Relaxed structures from a DFT study of the reaction C2H5* → C2H5(g) (desorption of a radical) at a surface N atom on otherwise H-covered AlN(000-1)

They can include metastable forms and reference structures, such as a clean host or a free molecule. Learned potentials proposed many of the starting structures, and made any amorphous part.

A slab (Al48C2H31N51), relaxed in r2SCAN+rVV10 with the first 45 atoms held:
132
Lattice="10.7519 0 0 -5.3759 9.3114 0 0 0 27.5" pbc="T T F"
H 0.842 0.057 6
H 2.317 0.795 6
H 7.594 2.252 6
H 6.218 3.161 6
H 7.692 3.899 6
H 2.218 5.356 6
H 0.842 6.265 6
H 2.317 7.003 6
H -3.158 8.459 6
N 1.792 0 6.337
N 7.168 3.104 6.337
N 1.792 6.208 6.337
H 7.168 0 6.707
H -0.896 1.552 6.707
H 4.48 1.552 6.707
H 1.792 3.104 6.707
H -0.896 4.656 6.707
H 4.48 4.656 6.707
H -3.584 6.208 6.707
H -0.896 7.76 6.707
H 4.48 7.76 6.707
Al 1.792 0 8.287
Al 7.168 0 8.287
Al -0.896 1.552 8.287
Al 4.48 1.552 8.287
Al 1.792 3.104 8.287
Al 7.168 3.104 8.287
Al -0.896 4.656 8.287
Al 4.48 4.656 8.287
Al -3.584 6.208 8.287
Al 1.792 6.208 8.287
Al -0.896 7.76 8.287
Al 4.48 7.76 8.287
N 3.584 0 8.875
N 8.96 0 8.875
N 0.896 1.552 8.875
N 6.272 1.552 8.875
N -1.792 3.104 8.875
N 3.584 3.104 8.875
N 0.896 4.656 8.875
N 6.272 4.656 8.875
N -1.792 6.208 8.875
N 3.584 6.208 8.875
N -4.48 7.76 8.875
N 0.896 7.76 8.875
Al 8.959 0 10.748
Al 3.584 3.104 10.748
Al -1.791 6.207 10.749
Al 3.579 0.001 10.764
Al 0.899 1.547 10.763
Al 6.274 1.557 10.764
Al 8.954 3.104 10.763
Al 0.899 4.661 10.763
Al 6.274 4.65 10.764
Al 3.578 6.206 10.765
Al -4.477 7.764 10.762
Al 0.899 7.754 10.763
N 1.793 0 11.392
N 7.167 0 11.37
N -0.896 1.552 11.368
N 4.479 1.555 11.375
N 1.793 3.105 11.371
N 7.169 3.103 11.392
N -0.895 4.656 11.372
N 4.479 4.653 11.375
N -3.583 6.207 11.368
N 1.791 6.207 11.395
N -0.896 7.76 11.369
N 4.48 7.76 11.367
Al 7.156 0.001 13.246
Al -0.892 1.561 13.242
Al 1.783 3.105 13.247
Al -0.888 4.646 13.249
Al 7.159 6.207 13.242
Al -0.89 7.769 13.245
Al 4.485 7.751 13.242
Al 4.482 1.547 13.253
Al 7.169 3.103 13.289
Al 4.483 4.662 13.253
Al 1.791 6.207 13.293
Al -3.582 9.31 13.288
N 3.601 0 13.874
N 8.96 0 13.871
N 6.263 1.539 13.876
N 0.888 1.566 13.865
N -1.775 3.104 13.874
N 3.576 3.104 13.898
N 0.891 4.638 13.886
N 6.266 4.669 13.868
N -1.79 6.208 13.872
N 3.599 6.21 13.87
N 6.264 7.745 13.87
N 0.888 7.773 13.874
Al 8.961 0.002 15.728
Al 0.932 1.501 15.747
Al -1.788 6.208 15.729
Al 3.519 0.001 15.764
Al 6.304 1.613 15.769
Al 3.57 3.105 15.766
Al 8.895 3.104 15.766
Al 6.309 4.6 15.757
Al 0.938 4.705 15.78
Al 3.521 6.212 15.758
Al 0.931 7.703 15.765
Al -4.445 7.819 15.761
N 1.792 0.004 16.297
N 7.169 0.002 16.333
N 4.481 1.55 16.345
N -0.892 1.553 16.325
N 7.17 3.107 16.308
N -0.893 4.656 16.336
N 4.489 4.666 16.319
N -3.581 6.21 16.329
N 1.797 6.21 16.309
N -0.894 7.761 16.333
N 4.482 7.762 16.33
N 1.783 3.096 16.422
H 9.859 1.533 17.347
H 4.496 4.673 17.339
H 7.186 0 17.355
H 4.481 1.547 17.367
H -0.92 4.678 17.357
H -3.569 6.206 17.351
H -0.902 7.747 17.355
H 4.474 7.774 17.352
C 1.619 2.948 17.906
H 1.751 1.891 18.176
H 0.583 3.197 18.175
H 2.477 4.847 18.504
H 3.573 3.459 18.726
C 2.533 3.793 18.786
H 2.228 3.691 19.83

A slab (Al48H26N51, net moment 1 μB), relaxed in r2SCAN+rVV10 with the first 45 atoms held:
125
Lattice="10.7519 0 0 -5.3759 9.3114 0 0 0 27.5" pbc="T T F"
H 0.842 0.057 6
H 2.317 0.795 6
H 7.594 2.252 6
H 6.218 3.161 6
H 7.692 3.899 6
H 2.218 5.356 6
H 0.842 6.265 6
H 2.317 7.003 6
H -3.158 8.459 6
N 1.792 0 6.337
N 7.168 3.104 6.337
N 1.792 6.208 6.337
H 7.168 0 6.707
H -0.896 1.552 6.707
H 4.48 1.552 6.707
H 1.792 3.104 6.707
H -0.896 4.656 6.707
H 4.48 4.656 6.707
H -3.584 6.208 6.707
H -0.896 7.76 6.707
H 4.48 7.76 6.707
Al 1.792 0 8.287
Al 7.168 0 8.287
Al -0.896 1.552 8.287
Al 4.48 1.552 8.287
Al 1.792 3.104 8.287
Al 7.168 3.104 8.287
Al -0.896 4.656 8.287
Al 4.48 4.656 8.287
Al -3.584 6.208 8.287
Al 1.792 6.208 8.287
Al -0.896 7.76 8.287
Al 4.48 7.76 8.287
N 3.584 0 8.875
N 8.96 0 8.875
N 0.896 1.552 8.875
N 6.272 1.552 8.875
N -1.792 3.104 8.875
N 3.584 3.104 8.875
N 0.896 4.656 8.875
N 6.272 4.656 8.875
N -1.792 6.208 8.875
N 3.584 6.208 8.875
N -4.48 7.76 8.875
N 0.896 7.76 8.875
Al 8.96 -0.001 10.748
Al -1.792 6.208 10.748
Al 3.579 -0.001 10.762
Al 0.9 1.548 10.766
Al 6.276 1.557 10.763
Al 3.583 3.104 10.751
Al 8.953 3.104 10.763
Al 0.899 4.659 10.766
Al 6.276 4.651 10.763
Al 3.579 6.208 10.762
Al -4.478 7.764 10.763
Al 0.898 7.755 10.763
N 7.168 0 11.37
N 4.481 1.55 11.367
N 9.854 1.551 11.368
N 1.792 3.104 11.376
N 7.167 3.104 11.394
N -0.898 4.656 11.368
N 4.481 4.657 11.367
N -3.584 6.208 11.37
N 1.792 6.209 11.392
N -0.896 7.759 11.371
N 4.48 7.76 11.371
N -3.583 9.31 11.392
Al 7.158 0 13.246
Al 4.489 1.538 13.242
Al -0.897 1.56 13.244
Al -0.897 4.647 13.244
Al 4.489 4.67 13.242
Al 7.158 6.208 13.246
Al -0.891 7.768 13.247
Al 4.485 7.751 13.247
Al 1.783 3.104 13.261
Al 7.167 3.104 13.293
Al 1.794 6.213 13.289
Al -3.582 9.306 13.289
N 3.6 0 13.875
N 6.265 1.537 13.875
N 0.882 1.556 13.864
N -1.776 3.104 13.875
N 3.598 3.104 13.858
N 0.882 4.652 13.863
N 6.265 4.671 13.875
N -1.794 6.209 13.876
N 3.6 6.208 13.875
N 6.264 7.744 13.875
N 0.888 7.775 13.875
N 3.582 9.31 13.876
Al 3.601 3.104 15.724
Al -1.796 6.21 15.735
Al 3.58 9.309 15.735
Al 3.516 0.003 15.768
Al 0.919 1.478 15.767
Al 6.307 1.609 15.768
Al 8.896 3.104 15.769
Al 6.307 4.598 15.768
Al 0.919 4.73 15.767
Al 3.516 6.204 15.768
Al 0.926 7.707 15.768
Al -4.45 7.812 15.768
N 1.784 3.104 16.129
N 7.165 0.001 16.336
N 9.851 1.548 16.337
N 4.483 1.551 16.336
N 7.169 3.104 16.307
N -0.901 4.66 16.337
N 4.483 4.657 16.336
N 1.79 6.215 16.31
N 7.165 6.207 16.336
N -0.898 7.762 16.334
N 4.478 7.757 16.334
N -3.585 9.304 16.31
H 7.18 0.001 17.358
H 9.85 1.539 17.359
H 4.469 1.57 17.357
H 4.469 4.637 17.357
H -0.902 4.669 17.359
H -3.572 6.207 17.358
H -0.905 7.75 17.356
H 4.471 7.77 17.356
